RPBE ΔSCF on r2SCAN+rVV10 geometries run on pristine ruthenium (0001) substrate, Si atom (bonded to 3 Ru of the surface) of the adsorbed product of the step SiH2Cl* → SiH2* + Cl* (earlier: SiH2Cl2 dissociates at its bond to Cl), coverage 0.99 per nm² (remark: its lab check passed, but had no case like this; two H had left the Si atom beforehand, which the equation doesn't show; the product may have lower forms) finished: core-level Si 2p3/2 binding energy (from the Fermi level, calibrated to one measured line) = 98.47 eV
RPBE//r2SCAN+rVV10 run on adsorbate-free anatase TiO2(101), etch step Cl2(g) → Cl (on 1 O) + Cl (on 1 Ti) (Cl2 breaking its Cl-Cl bond), 1.16 nm² cell (remark: not checked against measurements) finished: adsorption energy before reaction (negative if bound) = 0.14 eV, reaction energy (from the separated reactants to the product) = 0.69 eV
ωB97M-V//PBE0-D3(BJ) run on gas-phase reaction BMeCl2 → BCl2 + Me (remark: not checked against measurements) finished: bond dissociation enthalpy at 298 K = 452.1 kJ/mol, Gibbs energy of reaction at 298 K and 1 bar = 406 kJ/mol, Gibbs energy of reaction at 500 K and 1 bar = 373 kJ/mol, Gibbs energy of reaction at 700 K and 1 bar = 340 kJ/mol
DD-PBE0 on HSE06 geometries run on low quartz (SiO2), pair made of carbon replacing silicon and germanium replacing silicon, charge -1, spin 1/2, about C1 symmetry, nucleus: C with 4 O at 1.32 to 1.42 Å, part of the defect, 2.9 Å from the atom with the most spin (remark: this charge is never the stable one) finished: isotropic ¹³C hyperfine coupling a = -8.96 MHz, axial ¹³C hyperfine coupling b (A∥ = a + 2b) = 1.39 MHz, net spin on the atom (in its Voronoi cell) = 0.002 electrons
DFT-r2SCAN run on InGaZnO4 in P2/m, no. 10, pair made of aluminum replacing gallium and tin replacing indium, Ga and Zn ordered in rows, charge +1, on the In site with 6 O at 2.17 to 2.23 Å (remark: such values missed their lab check) finished: initial-state O 1s binding-energy shift from the perfect crystal (one atom 3.8 Å from the defect's centre) = 0.60 eV
r2SCAN+rVV10 run on a-Si3N4 slab terminated by NH2 (4.3 nm⁻²) and NH (4.3 nm⁻²), reaction [C6H5O]* + MoO2Cl2 → Cl* + [C6H5O]MoO2Cl at a full inhibitor layer of phenol (bound by phenol → C6H5O* + H*; 1.7 per nm²), 1.16 nm² cell (remark: one patch of a glass that a learned potential made; the slab has a lower form) finished: Bader charge of the reacting Si atom at the transition state = 3.11 e, Bader charge of the reacting O atom at the transition state = -1.35 e, Bader charge of the reacting Mo atom at the transition state = 2.53 e, Bader charge of the reacting Cl atom at the transition state = -0.73 e
optB88-vdW//rev-vdW-DF2 run on dissociation of cyclic CH(SiH3)CHCHCHCH* into (Cp)* + SiH3* on Si-terminated TaSi2(10-12) (remark: the same calculation in rev-vdW-DF2 missed its lab check; an adsorbed state has a lower form, perhaps behind a barrier) finished: activation barrier from the adsorbed reactant = 0.42 eV
r2SCAN+rVV10 run on clean (110) surface of tungsten, reaction Hf(NEtMe)4 → C12H31HfN4* + H* (by C-H scission; Hf(NEtMe)4 = tetrakis(ethylmethylamido)hafnium) at a full inhibitor layer of acetic acid (bound by AcOH → C2H3O2* + ½ H2; 7.4 per nm²), less one molecule per cell,, 1.48 nm² cell (remark: not checked against measurements; an unconfirmed saddle) finished: transition-state energy (relative to the separated reactants) = 1.25 eV, activation barrier (from the adsorbed state) = 1.85 eV, shift of the transition-state energy by the inhibitor (inhibited less uninhibited surface, each at its best site) = 4.66 eV
optB86b-vdW run on bilayer of α-In2Se3 (fourfold side up) on α-In2Se3 (fourfold side down) midway between AbBcA BcAaB and AbBcA CaBbC stacking, sites lettered from the bottom, anions in capitals (remark: not checked against measurements; sensitive to the choice of valence shells) finished: energy relative to AbBcA BcAaB stacking = 32.91 meV per unit cell, interlayer spacing between the facing atomic planes = 3.073 Å
HISS run on interstitial O in a non-crystalline In-Ga-Zn mixed oxide (In:Ga:Zn = 1:1:2 by moles of metal), at a site where it rests at charge 0 as a peroxide ion, with O bonded to Zn at 1.98 Å, In at 2.30 Å, In at 2.33 Å, and O bonded to Zn at 2.05 Å, Zn at 2.30 Å (remark: a learned potential made the glass; not checked against measurements, and a related check on crystals missed; a single hole may be bound too weakly; one site in one model) finished: effective correlation energy U = -1.03 eV
HISS run on nitrogen substituting for oxygen in amorphous indium gallium zinc oxide (In:Ga:Zn = 3:1:2), at an O site originally bonded to Zn at 1.93 Å, Zn at 1.94 Å, In at 2.05 Å, Fermi level at the conduction band minimum, against ½N2 and ½O2 (remark: a learned potential made the glass; not checked against measurements, and a related check on crystals missed; a single hole may be bound too weakly; one site in one model) finished: formation energy (charge 0) = 4.64 eV
DFT-HSE06 run on monoclinic HfO2, niobium replacing hafnium, net spin 0 μB at charge +1 and 1 μB at charge 0 (remark: the host also self-traps holes; such energies were too low in their lab check) finished: vertical emission energy if radiative (hole capture at charge 0) = 2.84 eV, vertical photoionization energy (hole release from charge +1) = 4.69 eV
transition-state theory on r2SCAN+rVV10 run on SiOₓ (amorphous, x = 1.75, cell formula Si40O70), reaction Si-Si + H2O → Si-OH + H-Si of one molecule with one Si-Si bond, at one 2.32 Å bond picked for a low transition state and as typical, with the attacked Si bonded to 3 O and 1 Si, and the leaving Si to 3 O and 1 Si at angles of 103°, 111° and 119° to the bond (remark: not checked against measurements; the glass is a bond-switching model; other bonds change too; no tunnelling or back reaction) finished: log10 of the prefactor in s⁻¹ (including the zero-point term, 900 °C) = 12.0
r2SCAN-D4//ωB97X-D3(BJ) run on gas-phase ion-pair formation e⁻ + HfH(vinyl)3 → Hf(vinyl)3⁺ + H⁻ + e⁻ (remark: not checked against measurements) finished: thermochemical threshold energy at 0 K = 8.22 eV
BEEF-vdW on rescaled rev-vdW-DF2 geometries run on substitutional C at the Ni site 1.4 Å below the Al-terminated NiAl(100) surface, C relaxes off the site (remark: the same calculation in rev-vdW-DF2 missed its lab check on pure metals; the clean slab may be magnetic) finished: substitution energy (C taken from gaseous CH4 minus 2 H2, Ni returned to ferromagnetic solid Ni) = 2.16 eV
DFT-r2SCAN run on amorphous mixed oxide of indium, gallium and zinc in the atomic proportions 2:1:2, O atom (bonded to 1 In, 1 Ga and 2 Zn; 2.44 Å from the defect) at interstitial H (charge -1; as H on metal; nearest metals Ga at 1.7 Å, Ga at 1.8 Å, In at 2.7 Å, Zn at 3.0 Å and Ga at 3.3 Å) (remark: not checked against measurements; a learned potential made the glass; usually not the lowest form at this charge; without the cell's charged background, about 0.2 eV higher per unit of positive charge; with the core hole its sign may differ) finished: initial-state O 1s binding-energy shift (relative to its element's mean in the defect-free film) = 0.09 eV, initial-state O 1s binding-energy shift (relative to the same atom without the defect) = -0.15 eV